Calculated properties

Compound; Symmetry; Theory; Result
CrFe12Ge3; Pm-3m; DFT (r2SCAN); net magnetization 1.67 μB/atom
rhodium platinum boride (Rh3PtB2); Pm; DFT (r2SCAN); "shear modulus 62.8 GPa; modulus of elasticity 174 GPa; negative ratio of transverse to axial strain 0.38; density 12 g/cc; bulk modulus under hydrostatic loading 248 GPa; universal anisotropy factor A_U 1.6"
C8H18N2NiS2; Pc; r²SCAN+rVV10; effective mass of holes at 12° to the bc-plane normal 15 m_e
KGeBr3; Pna2_1; r²SCAN+rVV10; "E_hull 0.0 meV per atom; cohesive energy (E_coh) 3.05 eV atom⁻¹; density 3.63 g/cc"